First-principles data

- α-quartz SiO2 (P3221), Mg on Si's site, charge -2, C2 symmetry: HSE06 at r²SCAN's lattice average distance between the defect Mg atom and 4 neighboring O atoms 1.886 Å